HISS+SOC predicts that the BaCuSeF (100) surface [P4/nmm] (film 8.3 angstroms in thickness) has an electron affinity of 1.51 eV.
r2SCAN+D3(BJ)-ATM+SOC predicts that Ti substituting for Si in A15 Mo3Si [Pm-3n] (1 in 8) has a substitution energy of 1.32 eV.
mBEEF predicts that the Zr8Au (101) surface [I4/mmm] (film 11.6 angstroms in thickness) (remark: doubtful: it includes the strain energy of another functional's geometry) has a surface energy of 1.60 J/m2.
HSE06 predicts that a Ga_Si× center (4-fold site) in La2Ni4GaSi3 [P-4m2] (30-atom supercell, referenced to the pure elements) (remark: doubtful: it includes the strain energy of another functional's geometry) has a formation energy of 0.39 eV.
r2SCAN predicts that ZrTa8Nb2 [C2/m] has a density of states within about 0.4 eV of the Fermi level of 1.342 states/eV per atom.
PBEsol gives the YPd3Au4 (100) surface [I4/mmm] (film 4.1 angstroms in thickness) a work function of 4.69 eV.
r2SCAN+rVV10 predicts that the Ni3Cu2Al (0001) surface [P-3m1] (film 18.5 angstroms in thickness) has a density of states within about 0.2 eV of the Fermi level of 0.822 states/eV per atom.
r2SCAN predicts that the Cs2RbNbOF5 (100) surface [I4mm] (film 6.6 angstroms in thickness) (remark: doubtful: the average over energy may be far from the value at the Fermi level itself, and can even change the other way) has a density of states within about 0.2 eV of the Fermi level of 0.747 states/eV per atom.
LDA gives an In_Nb center in FeNbF6 [Fm-3m] (1/4 substitution) a density of states within about 0.4 eV of the Fermi level of 0.534 states/eV per atom, a spin polarisation near the Fermi level of -91.79 %, a net spin moment of the cell of 14 μB and a largest spin moment on one atom of 3.669 μB.
r2SCAN gives AgCuAl2Se4 [I-42m] a hole mass (harmonic mean over directions) of 0.417 m_e.
MS2 predicts that Ta2Mo2CN3 [P3m1] has a density of states within about 0.4 eV of the Fermi level of 0.317 states/eV per atom.
r2SCAN+D3(BJ)+SOC gives TiPd12Sn3 [P4/mmm] a density of states within about 0.4 eV of the Fermi level of 0.288 states/eV per atom.
PBEsol+D3 predicts that the InAl2P2As (10-10) surface [P63mc] (film 10.4 angstroms in thickness) (remark: doubtful: it includes the strain energy of another functional's geometry) has a surface energy of 0.77 J/m2.
MACE-MPA-0 (machine-learned potential) gives the Ta3W2C5 (001) surface [Immm] (film 15.5 angstroms in thickness) a surface energy of 2.30 J/m2.
PBEsol+DMFT gives a (100) film of Sr2IrO3 (about 7 Å thick (on the ordered crystal's own axes), with Co for the outermost Ir) a largest lasting moment of a d shell in the paramagnet of 2.473 μB and a largest instantaneous moment of a d shell of 2.605 μB.
DD-RSH-CAM predicts that Pb3Zr2TiO9 [Cm] has a computed widest gap near the Fermi level of 4.790 eV and a computed gap between filled and empty levels of 4.790 eV.